First-principles data

(0 0 1) HgKS surface (C2/m), 7.1 Å film
functional: PET-OMAD-S (machine-learned potential)
specific surface energy: 0.2 J/m2

TaPd2 (Immm), Ga substituting for Pd, 1 in 18
functional: r²SCAN+SOC
substitutional energy: 0.1 eV

TlIn4I5 (Immm), (100) surface, 7.2 Å film
functional: hybrid DFT (HSE06)
specific surface energy: 0.1 J/m2

rock-salt InP, Ca at the In position, 1 in 16
functional: DFT-LDA
DOS near E<sub>F</sub> (about ±0.4 eV): 0.510 states/eV per atom

(10-10) Br<sub>3</sub>CsMn surface (P6<sub>3</sub>/mmc), 6.5 Å film
functional: hybrid DFT (HSE06)
remark: not the ground state
conduction band minimum below the vacuum level: 1.8 eV

Pt2Al (Pnma), Sn substituting for Al, 1 in 8
functional: optB86b-vdW
remark: doubtful: it includes the strain energy of another functional's geometry
substitutional energy: 1.6 eV

SiTaV (Pnma)
functional: PET-OMat-S (machine-learned potential)
remark: without LO-TO splitting
highest-frequency Γ mode without LO–TO splitting: 457 cm⁻¹

Be<sub>4</sub>SeTe<sub>3</sub> (P-4m2), S at the Te position (site 1 of 2), 1 in 24
functional: DFT (PBEsol)
substitutional energy: -1.1 eV

CdHg<sub>5</sub>Mg<sub>2</sub>Se<sub>2</sub>Te<sub>6</sub> (P1)
functional: DFT (r2SCAN)
V/N: 34 Å3/atom

Ni4S (P-421c)
functional: DFT (r2SCAN)
calculated energy gap: 0.0 eV

AsGaIn<sub>2</sub>Sb<sub>2</sub> (I-4m2)
functional: r²SCAN+D3(BJ)
remark: doubtful: it includes the strain energy of another functional's geometry
enthalpy of formation: -0.2 eV/atom

CuGe<sub>3</sub>Pt<sub>4</sub>Y<sub>2</sub> (P-4m2)
functional: DFT (r2SCAN)
DOS near E<sub>F</sub> (about ±0.4 eV): 0.498 states/eV per atom

Hf2TaS2Se4 (P3m1)
functional: r²SCAN+D3(BJ)
lattice parameter along the a axis: 3.624 angstrom
lattice parameter c: 18.32 angstrom

Cd<sub>3</sub>SeTe<sub>2</sub> (C222)
functional: DFT (PBEsol)
calculated largest gap near E<sub>F</sub>: 0.481 eV
calculated occupied-unoccupied gap: 0.481 eV

B<sub>2</sub>CoFeNi<sub>2</sub> (Cm), Mn at the Co position, 1 in 6
functional: DFT (r2SCAN)
lattice parameter along the a axis: 7.048 angstrom
b lattice parameter: 4.190 angstrom
lattice parameter c: 5.025 angstrom
mean dopant–neighbour distance over the 15 closest atoms: 2.489 angstrom
ΔV<sub>atom</sub>/V<sub>atom</sub>: 0.624 %

(1 0 1) As<sub>3</sub>Ba<sub>2</sub>La<sub>4</sub>N<sub>2</sub> surface (I4/mmm), 9.5 Å film
functional: DFT (r2SCAN)
specific surface energy: 0.7 J/m2

Pb<sub>3</sub>S<sub>2</sub>Se (P2<sub>1</sub>/m)
functional: MACE-MPA-0 (machine-learned potential)
remark: without LO-TO splitting
highest-frequency Γ mode without LO–TO splitting: 189 cm⁻¹

InPdPtY (F-43m)
functional: DFT (PBEsol)
stiffness matrix element C44: 44.30 GPa
ν<sub>VRH</sub>: 0.388
polycrystalline longitudinal sound velocity: 3.921 km s⁻¹
isotropic aggregate V<sub>S</sub>: 1.679 km s⁻¹
Debye temperature from elastic constants: 212.5 K

Mn3Al9Si (P63/mmc), Mg substituting for Mn, 1 in 6
functional: r²SCAN+rVV10
remark: doubtful: the moment doesn't fit the electron count, so bands are partly filled on this k-mesh
net spin magnetization integrated over the cell: 8.407 μ_B
largest on-site spin moment: 2.170 μ_B

Ni<sub>6</sub>Sb (P4/mmm), Cu at the Ni position (site 2 of 3), 1 in 24
functional: optB86b-vdW
remark: doubtful: it includes the strain energy of another functional's geometry
substitutional energy: 0.0 eV

SnPtSSe3 (Cm), sheet, 1 layer
functional: vdW-DF2
remark: doubtful
conduction band minimum below the vacuum level: 5.4 eV

Bi<sub>2</sub>In<sub>6</sub>SbSe<sub>3</sub> (C2/m)
functional: DFT-LDA
V/N: 26 Å3/atom

Ga<sub>5</sub>Mg (C2/m), neutral Mg antisite on the Ga site (site 1 of 3), 36-atom cell
functional: DFT (PBEsol)
DOS near E<sub>F</sub> (about ±0.4 eV): 0.365 states/eV per atom

KAg2PSe4 (I-42m)
functional: DFT (r2SCAN)
hole effective mass (harmonic mean over directions): 0.478 m_e